crystal, case, functional, remark, nuclear quadrupole interaction constant C_Q(¹¹⁵In) [MHz], asymmetry parameter of the nuclear quadrupole interaction
"InGaZnO₄ (amorphous, low density, 4.75 g/cm³)", "In atom (bonded to 5 O at 2.07 to 2.24 Å), defect-free, quenched sample 7", DFT (r2SCAN), "such values missed their lab check, which had only other elements; a learned potential made the glass", -102, 0.82